Simulation summary

* KBiP2S7 (P21/c, No. 14): r2SCAN+rVV10 average Bader volume of K 21.7 Å^3, average Bader volume of Bi 21.0 Å^3, average Bader volume of P 10.2 Å^3, average Bader volume of S 29.0 Å^3
* TlCaBr3 (Cmcm, No. 63): r2SCAN+rVV10 energy separation between the two highest valence bands 0.03 eV
* V4Mn5Ru (P4/mmm, No. 123): r2SCAN interband ε2 at 3 eV 27, interband ε2 at 5 eV 9.5
* LaMg2AuSn (I4mm, No. 107): r2SCAN unscreened intraband plasma energy 3.50 eV, minimum unscreened ħω_p over polarizations 2.76 eV, lowest plasmon energy ħω_pl 11.19 eV, localised surface plasmon Q factor (−ε1/ε2) for 633 nm light 0.40, solar absorptance αs (opaque) 43 %, T_vis of a 10 nm film 27 %
* Ru2NbSi (P4/mmm, No. 123): r2SCAN C_abs/V of a small sphere in water (400–700 nm) 9.4 μm²/μm³, C_abs/V of a small sphere in water (700–1350 nm) 5.9 μm²/μm³
* Er(ClO4)3 (P63/m, No. 176): r2SCAN electron occupation of the 5d subshell per erbium atom 1.2, centre of gravity of the occupied Er 5d states with respect to the top of the valence band -5.54 eV, electron occupation of the 3p subshell per chlorine atom 1.4, centre of gravity of the occupied Cl 3p states with respect to the top of the valence band -7.47 eV, electron occupation of the 2p subshell per oxygen atom 4.7, centre of gravity of the occupied O 2p states with respect to the top of the valence band -2.85 eV
* Sr2MgAg16 (R3m, No. 160): r2SCAN product of resistivity and electron mean free path along the least favourable axis 16.7 ×10⁻¹⁶ Ω m²
* Ce3Au2Sb3 (P63/mmc): r2SCAN+rVV10 DOS(EF) 0.29 per eV per atom